Calculated properties

Formula; Space group; Case; Method; Remark; Result
hydroxylated m-HfO2(-111), OH_t = 2.3 nm⁻² and OH_br = 2.3 nm⁻² (t = terminal, br = bridging); -; reaction O-H* + Hf(OMe)4 → O-Hf(OMe)3* + MeOH (first ligand exchange), 1.31 nm² simulation cell; ωB97M-V//r2SCAN+rVV10; "r2SCAN+rVV10 missed its lab check on barriers; a higher saddle may lie on the way"; "activation barrier relative to the adsorbed state 0.87 eV; transition state energy with respect to the isolated reactants -3.41 eV; ΔE‡_rev (adsorbed products) 0.29 eV; maximum uphill energy along the full pathway through desorption, from any state to any later one 1.58 eV"
Al in place of one Si atom 1.5 Å below the Si-terminated IrSi(011) surface; -; axes b < a < c; r2SCAN+rVV10 on rescaled rev-vdW-DF2 geometries; the same calculation in rev-vdW-DF2 missed its lab check on pure metals; "E_sub (Al replacing Si, solid Al and Si as references) 0.37 eV; E_segr from a like site at 4.5 Å depth to this site (negative if exothermic) 0.06 eV"
low-density amorphous InGaZnO4 (5.24 g/cm³); -; "Zn atom (bonded to 4 O; 3.08 Å from the defect) at interstitial H (charge +1; as a hydroxyl; nearest metals Zn at 2.6 Å, In at 2.6 Å, In at 2.7 Å, Zn at 2.9 Å and Zn at 3.1 Å)"; r²SCAN; "such values missed their lab check; a learned potential made the glass"; "⁶⁷Zn quadrupolar coupling constant C_Q 19.9 MHz; quadrupolar asymmetry parameter η_Q 0.11"
freestanding anatase-phase (I41/amd) TiO2 nanosheet with (112) faces and 6 cation layers; -; 1 HCl adsorbed on each surface per 29 Å² cell; r2SCAN+rVV10; not checked against measurements; "cation sublattice layer spacing L1–L2 (L1 at the surface, both faces averaged) 2.294 Å; cation sublattice layer spacing L2–L3 (L1 at the surface, both faces averaged) 2.335 Å; cation sublattice layer spacing L3–L4 (L1 at the surface, both faces averaged) 2.320 Å"
amorphous indium-gallium oxide (2:1 In:Ga); -; "O atom (bonded to 2 In and 2 Ga; 3.66 Å from the defect) at an O vacancy holding one H (charge +1; as H on metal; the missing O was bonded to 3 In and 1 Ga; nearest metals In at 2.1 Å, Ga at 2.1 Å, In at 2.4 Å, In at 2.6 Å and In at 3.3 Å)"; HSE06 on r2SCAN geometries; "such values missed their lab check; a learned potential made the glass"; ¹⁷O quadrupole coupling C_Q (eQV_zz/h) -2.08 MHz
gas-phase ion-pair formation e⁻ + Mo(MeCp)(CO)(NO) → Mo(CO)(NO)⁺ + MeCp⁻ + e⁻; -; -; B2GP-PLYP-D3(BJ)//ωB97X-D3(BJ); "not checked against measurements; the double hybrid and the other functionals disagree"; reaction threshold energy from thermochemistry at 0 K 11.18 eV
clean (111) facet of Cu; -; "reaction RuO4 → RuO3* + O* at a full inhibitor layer of butylphosphonic acid (bound by BuPO3H2 → PC4H10O3* + ½ H2; 5.4 per nm²), less one molecule per cell,, lateral cell area 1.48 nm², under 10 Pa of gas"; transition-state theory on optB88-vdW//r2SCAN+rVV10; "not checked against measurements; from a constrained structure, not a true saddle; the adsorbed precursor is ionized, so this holds only at about one per cell; the inhibitors move aside, over an unknown barrier; the reference layer relaxed to a lower form; the top may be a constrained point on the way into the layer; with estimated vibrations"; "Arrhenius activation energy of the reaction from the adsorbed state at 250 °C 0.76 eV; log10 of the rate constant from the adsorbed state in s⁻¹ at 250 °C 4.8; log10 of the gross forward rate per site in s⁻¹ at 250 °C, not corrected for the reverse reaction 0.2"
α-cristobalite SiO2(101) slab terminated by 2.4 Me3SiO and 2.4 OH groups per nm² of surface; -; "C atom (in a molecule with no bond to the surface; bonded to H and 2 C) of intact adsorbed acetylacetone (enol), adsorption density 0.61 nm⁻²"; r2SCAN ΔSCF on r2SCAN+rVV10 geometries; "not checked against measurements; one of several forms of this termination; at best metastable, as a reacted form is lower"; "C 1s CLS vs. gaseous acetylacetone (C site bonded to H and 2 C) -0.33 eV; initial-state part of the C 1s shift (relative to C bonded to H and 2 C in gaseous Hacac) 0.47 eV; final-state (screening) part of the C 1s shift (relative to C bonded to H and 2 C in gaseous Hacac) -0.80 eV"
amorphous indium gallium zinc oxide with an atomic ratio of In:Ga:Zn = 10:1:1; -; "O atom (neighbours In at 2.16 Å (which has 6 O), In at 2.19 Å (5 O), In at 2.21 Å (5 O), In at 2.41 Å (6 O); 1.77 Å from the defect) at an O vacancy (charge +2; the missing O was bonded to 3 In; nearest metals In at 1.7 Å, In at 2.3 Å, In at 2.4 Å, In at 3.1 Å and In at 3.3 Å)"; r²SCAN; "such values missed their lab check; a learned potential made the glass; includes a lasting rearrangement of the glass"; "¹⁷O quadrupole coupling C_Q (eQV_zz/h) 2.67 MHz; quadrupolar asymmetry parameter η_Q 0.73"
freestanding ZrO2 membrane with (111) faces and 5 cation layers, derived from the polar oIII polymorph (Pca2_1); -; in-plane variable-cell relaxation, area A taken as cut, bare surfaces, polar axis ∥ [001]; LDA on r2SCAN+rVV10 geometries; not checked against measurements; "ΔE_bulk of the parent phase relative to the m-phase (P21/c) 40.1 meV per cation; E_vac(P+ face) − E_vac(P− face) -1.44 eV"
wurtzite AlN with Be on 6.25% of the cation sites and compensating vacancies on 2.08% of the N sites; -; stress-free, one quasi-random Al45Be3N47 cell, single domain; HSE; not checked against measurements; "elastic tensor component C11 379 GPa; elastic tensor component C12 134 GPa; elastic tensor component C13 107 GPa; elastic tensor component C33 354 GPa; elastic tensor component C44 116 GPa"
clean Si(001)-2×1; -; reaction SiH3CH3(g) → SiH2CH3* + H* (dissociative adsorption) at neighbouring atoms of two dimers in one row (bare Si and bare Si), 2.36 nm² cell; HSE06-D3(BJ)//r2SCAN+rVV10; not checked against measurements; precursor-state adsorption energy before reaction (negative = bound) -0.74 eV
Te–Pt pair (neutral atoms, isolated); -; head-on impact, CM-frame energies, lowest electronic state obtained; scalar-relativistic LDA; "not checked against measurements; lacks spin-orbit coupling, which matters here"; "distance of closest approach r_0 at E = 1 eV 1.837 Å; distance of closest approach r_0 at E = 3 eV 1.787 Å; distance of closest approach r_0 at E = 10 eV 1.671 Å; distance of closest approach r_0 at E = 30 eV 1.499 Å; distance of closest approach r_0 at E = 100 eV 1.258 Å"
C segregated to the coincidence interface between Ru(0001) and Si-terminated 3C-SiC(111); -; areal solute density 1/0.76 nm⁻², commensurate 4:3 surface cells, θ = 30°, ε(SiC) = 1.4%, 1.4%; r²SCAN; "not checked against measurements; an idealized interface, with no sites tried inside the SiC; includes a transfer of charge that parted faces wouldn't have"; E_seg,FS (interstitial site in bulk Ru, solute on the SiC fracture surface, negative if favourable) -0.90 eV
hexagonal Al3Ir; P63/mmc; point defect Al_{i}; r2SCAN + transition-state theory with r2SCAN vibrations; "this method missed its lab check on diffusion in compounds; may depend on the cell's size; may not be converged with the cell's size; uses lower magnetic states in which it wasn't relaxed; the crystal distorts easily, so it may depend on the cell; an unusually large prefactor, for which the harmonic approximation is untested"; log10 of the defect diffusion coefficient along the c axis in cm²/s at 300 °C -12.7
amorphous indium-gallium oxide (1:2 In:Ga); -; "Ga atom (bonded to 5 O; 3.31 Å from the defect) at interstitial H (charge -1; as H on metal; nearest metals Ga at 1.5 Å, Ga at 2.1 Å, In at 2.8 Å, Ga at 2.8 Å and In at 2.9 Å)"; r²SCAN; "such values missed their lab check; a learned potential made the glass; usually not the lowest form at this charge; the sign means little, as η is near 1"; "NQCC C_Q for Ga-71 10.6 MHz; quadrupolar asymmetry parameter η_Q 0.96"
amorphous indium gallium zinc oxide with an atomic ratio of In:Ga:Zn = 2:1:1; -; "Zn atom (bonded to 4 O; 2.62 Å from the defect) at interstitial H (charge -1; as a hydroxyl; nearest metals In at 2.4 Å, In at 2.6 Å, Zn at 2.6 Å, In at 2.6 Å and In at 3.3 Å)"; LAK on r2SCAN geometries; "such values missed their lab check; a learned potential made the glass; it may ionize in a larger cell; metals trap two of the electrons, and in HSE06 such forms are almost never as stable as charge +1; the sign means little, as η is near 1"; ⁶⁷Zn quadrupolar coupling constant C_Q -17.1 MHz
an isolated pair of neutral O and Pb atoms; -; lowest electronic state found, relative to the separate atoms; scalar-relativistic Hartree-Fock; not checked against measurements; "E_int at R = 0.2 Å 10302.1 eV; E_int at R = 0.25 Å 6412.7 eV; E_int at R = 0.3 Å 4149.3 eV; E_int at R = 0.35 Å 2801.8 eV; E_int at R = 0.4 Å 1968.2 eV; E_int at R = 0.45 Å 1422.1 eV"
gaseous BaCl2⁺; -; doublet, cation of: barium dichloride; ωB97X-D3(BJ); -; "harmonic wave number ν̃ of vibration 1 of 3 in order of increasing energy 205 cm-1; harmonic wave number ν̃ of vibration 2 of 3 in order of increasing energy 220 cm-1; harmonic wave number ν̃ of vibration 3 of 3 in order of increasing energy 308 cm-1"
W(110) + 8.0 F nm⁻² (terrace); -; etch step *WF4 + *F → WF5(g) (the W is an adatom, and takes F from the terrace), in-plane supercell area: 1.13 nm2; r2SCAN+rVV10; the open-shell product is less sure; ZPE correction to ΔE_r to the separated products -0.04 eV
the reaction MoCp(CO)2(NO)* → Mo(cyclo[CCHCHCHCH])(CO)2(NO)* + H* on Mo(321); -; -; rev-vdW-DF2; "this method missed its lab check; it probably has a faster way to split"; "activation energy (E_a) relative to the adsorbed reactant state 1.18 eV; energy of the activated complex relative to the reactant in the gas phase -5.13 eV"
uncovered (111) face of iridium; -; "C atom (in C4O4W; bonded to O and W, and to Ir of the surface) of reacted W(CO)6 (split into C4O4W (on Ir) and 2 × CO (on Ir)), adsorption density 0.98 nm⁻²"; r2SCAN on r2SCAN+rVV10 geometries; other products may be lower; "C Bader charge (ground state) 0.73 e; C Bader charge (core-hole state, incl. hole charge) 0.06 e; adsorbate's uptake of Bader electrons in response to core ionisation (overstates the charge transfer) 1.06"
amorphous Ga-Zn oxide (Ga:Zn = 1:2); -; "O atom (bonded to 4 Zn; 3.72 Å from the defect) at an O vacancy holding one H (charge -1; as H on metal; the missing O was bonded to 1 Ga and 3 Zn; nearest metals Zn at 1.5 Å, Zn at 1.6 Å, Zn at 1.8 Å, Zn at 2.0 Å and Zn at 3.3 Å)"; r²SCAN; "not checked against measurements; a learned potential made the glass; metals trap two of the electrons, and in HSE06 such forms are almost never as stable as charge +1; without the cell's charged background, about 0.2 eV higher per unit of positive charge; with the core hole its sign may differ"; "initial-state O 1s core-level binding energy shift relative to the O average in the defect-free film 0.13 eV; initial-state O 1s core-level binding energy shift relative to the same atom in the defect-free structure -0.06 eV"
Cu substituting for Al at the Σ3 (111)[1-10] symmetric tilt grain boundary in CsCl-type NiAl; -; 1.76 solute atoms per nm²; r2SCAN + Landauer transport; "this method missed its lab check on pure metals' clean boundaries; the solute hardly binds there; the solute's site lies off the boundary plane; may not be converged"; "solute-induced increase in specific grain boundary resistance 0.092 fΩ m²; area-specific resistance 0.792 fΩ m²; R̄ 46.1 %; Landauer conductance per unit area 0.5825 ×10¹⁵ S/m²"